Computed values

## In2GaAlSb4 (indium gallium aluminum antimonide) [Pmm2], neutral Sb monovacancy (VSb) (next to 2 Al and 2 In), 32-atom supercell, elemental reference states
DFT-PBE results
E_form: 2.6 eV